Q: What does HSE06 give for a (1 0 0)-oriented surface of VPd2NiGe2 (P21/m, monoclinic) (18.6 Å film) (remark: doubtful: it includes the strain energy of another functional's geometry)?
A: The surface energy is 0.94 J/m².

Task: estimate the HSE06 result for a (0 0 1)-oriented surface of wolframite-type MgMoO4 (4.9 Å film).
Answer: surface energy 0.53 J/m²

Q: What does r²SCAN give for a (0 1 0)-oriented surface of Ba2GeO2Te2 (P21/m, monoclinic) (9.6 Å film)?
A: The surface energy is 0.35 J/m².

Task: estimate the optB88-vdW result for the (110) surface of Fe5CoPt4 (Pmmm) (4.3 Å film) (remark: doubtful: it includes the strain energy of another functional's geometry).
Answer: surface energy 2.11 J/m²

Q: What does r²SCAN give for the (10-11) surface of Ca4Pt2Pd (R-3m) (8.3 Å film)?
A: The surface energy is 0.90 J/m².

Q: What does vdW-DF-C09 give for a (1 1 0)-oriented surface of RbKMnF6 (F-43m, cubic) (8.8 Å film) (remark: doubtful: it includes the strain energy of another functional's geometry)?
A: The surface energy is 0.34 J/m².

Q: What does PBEsol give for a (0 1 0)-oriented surface of Be2HgZnSe4 (Cm, monoclinic) (9.7 Å film)?
A: The surface energy is 0.27 J/m².

Task: estimate the PBEsol result for a (0 0 1)-oriented surface of ullmannite-type IrBiTe (16.3 Å film).
Answer: surface energy 1.00 J/m²

Q: What does r²SCAN give for the (110) surface of β-Co2As2O7 (C2/m) (5.0 Å film)?
A: The surface energy is 0.59 J/m².

Q: What does LDA give for the (11-20) surface of Pb4SnSeTe4 (R-3m) (4.5 Å film) (remark: doubtful: it includes the strain energy of another functional's geometry)?
A: The surface energy is 0.33 J/m².

Q: What does r²SCAN give for a (11-20)-oriented surface of PbAl2ZrO6 (P-3m1, trigonal) (6.9 Å film)?
A: The surface energy is 0.52 J/m².

Task: estimate the HSE06 result for a (0 0 1)-oriented surface of CaTiF6 (Fm-3m, cubic) (8.2 Å film).
Answer: surface energy 0.27 J/m²

Task: estimate the LDA result for a (1 0 0)-oriented surface of LaRhAsO (P4/nmm, tetragonal) (8.2 Å film) (remark: doubtful: it includes the strain energy of another functional's geometry).
Answer: surface energy 1.19 J/m²

Task: estimate the PBEsol result for a (1 1 0)-oriented surface of half-Heusler ErNiSb (8.8 Å film).
Answer: surface energy 1.28 J/m²

Q: What does WC give for a (0 0 1)-oriented surface of Zn2ZrF8 (C2/m, monoclinic) (4.3 Å film) (remark: doubtful: it includes the strain energy of another functional's geometry)?
A: The surface energy is 0.26 J/m².

Q: What does HISS give for a (1 0 0)-oriented surface of Ni3Sb (I4/mmm, tetragonal) (9.2 Å film) (remark: doubtful: it includes the strain energy of another functional's geometry)?
A: The surface energy is 1.93 J/m².

Task: estimate the PBEsol result for a (0 0 1)-oriented surface of orthorhombic Pt3Si (5.5 Å film).
Answer: surface energy 1.96 J/m²

Task: estimate the r²SCAN result for a (11-20)-oriented surface of NaZrS2 (R-3m, rhombohedral) (9.1 Å film).
Answer: surface energy 0.76 J/m²

Task: estimate the SevenNet-l3i5 (machine-learned potential) result for a (1 1 0)-oriented surface of FeCo2Pt5Ni2 (P4/mmm, tetragonal) (7.6 Å film).
Answer: surface energy 1.97 J/m²

Task: estimate the r²SCAN result for the (010) surface of V2CuGa (P21/m) (9.4 Å film).
Answer: surface energy 2.11 J/m²

Q: What does PET-OMat-S (machine-learned potential) give for a (0 1 0)-oriented surface of MgCdS2 (Pmmn, orthorhombic) (10.6 Å film)?
A: The surface energy is 0.31 J/m².

Q: What does LDA give for the (101) surface of RhSn4 (P4/nbm) (8.5 Å film) (remark: doubtful: it includes the strain energy of another functional's geometry)?
A: The surface energy is 0.85 J/m².

Q: What does HSE06 give for the (111) surface of MgGa3 (Pm-3m) (11.9 Å film) (remark: doubtful: it includes the strain energy of another functional's geometry)?
A: The surface energy is 0.50 J/m².

Task: estimate the r²SCAN result for a (0 0 1)-oriented surface of InAs (P42/mnm, tetragonal) (4.3 Å film).
Answer: surface energy 0.48 J/m²
Measurements on InAs (F-43m) find a surface energy of 0.43 J/m² (single crystal, (110) face, indentation).

Task: estimate the r²SCAN result for a (11-20)-oriented surface of IrPd5 (P-6m2, hexagonal) (6.8 Å film).
Answer: surface energy 1.86 J/m²

Task: estimate the WC result for a (11-20)-oriented surface of CuCrS2 (R3m, rhombohedral) (5.2 Å film) (remark: doubtful: it includes the strain energy of another functional's geometry).
Answer: surface energy 0.87 J/m²

Q: What does PET-OMAD-S (machine-learned potential) give for a (1 0 1)-oriented surface of NbMoN (P4/nmm, tetragonal) (11.4 Å film)?
A: The surface energy is 3.02 J/m².

Task: estimate the r²SCAN+D3(BJ) result for a (0 1 0)-oriented surface of KNa2P (Pmmn, orthorhombic) (16.0 Å film).
Answer: surface energy 0.46 J/m²

Q: What does HSEsol give for a (1 1 0)-oriented surface of Ni2AuCu (P4mm, tetragonal) (7.7 Å film) (remark: doubtful: it includes the strain energy of another functional's geometry)?
A: The surface energy is 1.12 J/m².

Task: estimate the HSEsol result for the (001) surface of BeTl2GeTe4 (I-42m) (9.8 Å film) (remark: doubtful: it includes the strain energy of another functional's geometry).
Answer: surface energy 0.59 J/m²

Task: estimate the HSE06 result for a (1 1 0)-oriented surface of Ba5Zn4Ga (P4/mmm, tetragonal) (8.5 Å film) (remark: doubtful: it includes the strain energy of another functional's geometry).
Answer: surface energy 0.45 J/m²

Q: What does HSE06 give for a (0 0 1)-oriented surface of ZrIr (Cmcm, orthorhombic) (6.5 Å film) (remark: doubtful: it includes the strain energy of another functional's geometry)?
A: The surface energy is 2.26 J/m².